Compound; Case; Functional; Remark; Result
isolated Cu adatom on Al(111) with 25% Zr in the top layer; -; r²SCAN+rVV10; "the adatom is metastable, as it's lower once it enters or rearranges the surface; the added element's arrangement is assumed"; "distance to the closest Al atom at the energetically most favorable site 2.36 Å; height above the topmost atom of the clean surface at the most stable adsorption site 1.48 Å; Hirshfeld spin moment (absolute value) of the adsorbed atom at its global-minimum adsorption site 0.00 Bohr magnetons"
Ge; Pt at an interstitial site, 1 × 10²⁰ neutral defects per cubic centimeter; PBEsol (partly with r²SCAN force constants) + T-matrix and Boltzmann transport; "the same calculation in r2SCAN missed its lab check; from a small supercell, whose images affect the defect strongly; the host's gap nearly or wholly closes in this functional; rough, as an atom is too loosely held to be harmonic; sensitive to a small gap between the defect's levels"; "mode-averaged phonon-defect scattering rate at 0.5 THz with only the interatomic force constants (IFCs) perturbed 0.054 ns⁻¹; mode-averaged phonon-defect scattering rate at 1 THz with only the interatomic force constants (IFCs) perturbed 53 ns⁻¹; mode-averaged phonon-defect scattering rate at 1.5 THz with only the interatomic force constants (IFCs) perturbed 15 ns⁻¹; mode-averaged phonon-defect scattering rate at 2 THz with only the interatomic force constants (IFCs) perturbed 92 ns⁻¹; mode-averaged phonon-defect scattering rate at 3 THz with only the interatomic force constants (IFCs) perturbed 91 ns⁻¹; mode-averaged phonon-defect scattering rate at 4 THz with only the interatomic force constants (IFCs) perturbed 72 ns⁻¹"
clean Si(001)-2×1, with its top two layers of Ge; gain peak (mostly the Ge-H stretch of GeH bonded to three Ge) in the infrared difference spectrum (after less before, reacting groups only, field normal to the surface, 20 cm-1 line width) of the step AsH3(g) → AsH2* + H* (at the two atoms of one dimer (bare Ge and bare Ge)), cell covering 2.4 square nanometres; r²SCAN+rVV10; the product may have lower forms; vibrational frequency in the harmonic approximation 2071 cm-1
ZnSnO3 with an amorphous structure; reaction Sn-O + HF → Sn-F + H-O of one molecule with one Sn-O bond, one bond chosen for a low-lying TS, d(Sn–O) = 2.05 Å, ∠Sn–O–Sn = 109° and 144° from this bond, 6 O on the attacked Sn, 3 Sn on the leaving O; PBE0-D3(BJ) on r²SCAN+rVV10 geometries; "the same calculation in r2SCAN+rVV10 missed its lab check on reaction energies; a learned potential made the glass; other bonds change too; the search is unsure in glasses with a metal; the attacked bond doesn't fully break; the energy may include a settling of the glass"; reaction energy relative to the gas-phase molecule and the pristine glass (negative = exothermic) 0.11 eV